Computed values

Task: estimate the MACE-MPA-0 (machine-learned potential) result for CsCuCoS2 (space group I-4m2) (+4.5% strain along [001], no Poisson relaxation).
Answer: total energy per atom referenced to zero strain 7.193 meV per atom and uniaxial stress σ (positive in tension) 2.281 GPa

Task: estimate the CHGNet 0.3.0 (machine-learned potential) result for barium nickel niobate (Ba3NiNb2O9) (space group P-3m1) (under uniaxial strain of -0.75% in the [11-20] direction).
Answer: total energy per atom referenced to zero strain 0.366 meV per atom and uniaxial stress σ (positive in tension) -1.132 GPa

Q: What does r²SCAN give for Lu3ScGe4 (space group Cm) (-1% biaxial strain in the (010) plane)?
A: The total energy per atom referenced to zero strain is 2.680 meV per atom and the average of the two in-plane principal stresses (tension taken as positive) is -2.078 GPa.

Q: What does SOGGA11 give for In4GaN5 (space group I-4) (biaxially strained by +2.4% in the (001) plane)?
A: The total energy per atom referenced to zero strain is 5.915 meV per atom and the average of the two in-plane principal stresses (tension taken as positive) is 2.601 GPa.